DFT results

Calculations on Rb4Sr2ZrNbO7N (Pc) with a fit to the RPA's screening (on r2SCAN's bands) yield an inverse range of the screening of 1.35 Å⁻¹.
Calculations on Rb(As4O6)(BF4) (F-43m) with a fit to the RPA's screening (on r2SCAN's bands) yield an inverse range of the screening of 1.29 Å⁻¹.
Calculations on Tl3CaHgTa3O14 (R-3m) with a fit to the RPA's screening (on r2SCAN's bands) yield an inverse range of the screening of 1.36 Å⁻¹.
With a fit to the RPA's screening (on r2SCAN's bands), we obtain for Sr3LaAlNb4SiO14 (P21) an inverse range of the screening of 1.34 Å⁻¹.
With a fit to the RPA's screening (on r2SCAN's bands), we obtain for ZnSc3Ga5TiO15 (C2/m) an inverse range of the screening of 1.40 Å⁻¹.
Calculations on Cs2Zn3S4 (Ibam) with a fit to the RPA's screening (on r2SCAN's bands) yield an inverse range of the screening of 1.24 Å⁻¹.
Calculations on Li2Ba2AgAsTe2 (P63mc) with a fit to the RPA's screening (on r2SCAN's bands) yield an inverse range of the screening of 1.15 Å⁻¹.
With a fit to the RPA's screening (on r2SCAN's bands), we obtain for BeAl2SiO6 (Pnma) an inverse range of the screening of 1.53 Å⁻¹.
Calculations on AgInSi2O6 (C2/c) with a fit to the RPA's screening (on r2SCAN's bands) yield an inverse range of the screening of 1.44 Å⁻¹.
With a fit to the RPA's screening (on r2SCAN's bands), we obtain for Ca2SnO4 (dicalcium stannate) (Pbam) an inverse range of the screening of 1.43 Å⁻¹.
Calculations on ZnBe3Te4 (R3m) with a fit to the RPA's screening (on r2SCAN's bands) yield an inverse range of the screening of 1.20 Å⁻¹.
With a fit to the RPA's screening (on r2SCAN's bands), we obtain for ScSbS3 (P21/m) an inverse range of the screening of 1.25 Å⁻¹.
With a fit to the RPA's screening (on r2SCAN's bands), we obtain for MgNiIn4Al4F30 (P-1) an inverse range of the screening of 1.43 Å⁻¹.
Calculations on rock-salt SrO (Fm-3m) with a fit to the RPA's screening (on r2SCAN's bands) yield an inverse range of the screening of 1.39 Å⁻¹.
With a fit to the RPA's screening (on r2SCAN's bands), we obtain for La2Pt2O5 (P42/m) an inverse range of the screening of 1.43 Å⁻¹.
Calculations on scheelite-type barium tungsten oxide with a fit to the RPA's screening (on r2SCAN's bands) yield an inverse range of the screening of 1.36 Å⁻¹.
With a fit to the RPA's screening (on r2SCAN's bands), we obtain for YSbO3 (P21/c) an inverse range of the screening of 1.31 Å⁻¹.
With a fit to the RPA's screening (on r2SCAN's bands), we obtain for KTl3F4 (P4/nmm) an inverse range of the screening of 1.23 Å⁻¹.
Calculations on Be7O6S (R3) with a fit to the RPA's screening (on r2SCAN's bands) yield an inverse range of the screening of 1.49 Å⁻¹.
Calculations on Cs2LiScCl6 (Fm-3m) with a fit to the RPA's screening (on r2SCAN's bands) yield an inverse range of the screening of 1.29 Å⁻¹.
With a fit to the RPA's screening (on r2SCAN's bands), we obtain for LaRhSe3 (Pnma) an inverse range of the screening of 1.31 Å⁻¹.
Calculations on wurtzite MgTe (P63mc) with a fit to the RPA's screening (on r2SCAN's bands) yield an inverse range of the screening of 1.09 Å⁻¹.
Calculations on LiInO2 (lithium indate) (R-3m) with a fit to the RPA's screening (on r2SCAN's bands) yield an inverse range of the screening of 1.41 Å⁻¹.
Calculations on Cu2ZnSiTe4 (I-4) with a fit to the RPA's screening (on r2SCAN's bands) yield an inverse range of the screening of 1.19 Å⁻¹.